When WZnSe₄ [C2/c] is calculated with LDA, the DOS near EF (about ±0.4 eV) is 0.307 states/eV per atom.

We ran r²SCAN on ordered SnS₀.₄Te₀.₆ [Cm] ((001) plane strained biaxially by +2%) (remark: without LO-TO splitting) and found that its highest phonon wavenumber at q = 0 (without LO–TO splitting) is 228 cm-1.